| formula | case | method | remark | defect segregation energy, E$_{seg}$, from the RuAl bulk to the boundary (negative for attraction) [eV] |
|---|---|---|---|---|
| diffusion of the Al vacancy along the coincidence interface of RuAl(110) with Ti-terminated TiN(111) | domain-matched at 13:21 surface unit cells, 11.3° twist, TiN carrying strains of 1.7% and -1.2% | RPBE | the same calculation in r2SCAN missed its lab check; an idealized interface; not relaxed in its magnetic state | -0.91 |
| diffusion of the Ru vacancy along the coincidence interface of RuAl(110) with Ta-terminated WC-type TaN(0001) | domain-matched at 6:10 surface unit cells, 24.7° twist, TaN carrying strains of 1.6% and -0.5% | PBEsol | the same calculation in r2SCAN missed its lab check; an idealized interface | -0.32 |
| diffusion of the interstitial C along the Σ5 (310)[001] symmetric tilt grain boundary in CsCl-type RuAl | - | RPBE | not checked against measurements | -0.81 |
| diffusion of the Al vacancy along the coincidence interface of RuAl(110) with Si-terminated 3C-SiC(111) | domain-matched at 13:20 surface unit cells, 16.1° twist, SiC carrying strains of 0.8% and -1.3% | RPBE | the same calculation in r2SCAN missed its lab check; an idealized interface; not relaxed in its magnetic state | -1.36 |
| diffusion of the Ru vacancy along the coincidence interface of RuAl(110) with Ti(0001) | CSL-type match of 10:18 surface cells, in-plane rotation 5.3°, Ti strain -2.2% and -4.2% | r2SCAN | this method missed its lab check; an idealized interface | -0.15 |